Simulation summary

Crystal & Space group & System & Method & e²qQ/h for ⁶⁹Ga [MHz] & Voronoi spin population of the atom [electrons] \\
\hline
wurtzite GaN & P63mc & Mn on Ga's site next to interstitial H, charge +1, spin 2, about Cs symmetry, nucleus: Ga with 4 N at 1.93 to 1.95 Å, 3.32 Å from the atom with the most spin, mean of 2 alike & r²SCAN on HSE06 geometries & -5.50 & 0.012 \\
monoclinic gallium oxide & - & aluminum–calcium complex (Al_{Ga}–Ca_{Ga}), charge 0, spin 1/2, on the Ga site with 6 O at a mean 2.00 Å and the Ga site with 6 O at a mean 2.00 Å, about C1 symmetry, nucleus: Ga with 4 O at 1.79 to 1.88 Å, 3.37 Å from the atom with the most spin & r²SCAN on HSE06 geometries & 23.0 & -0.002 \\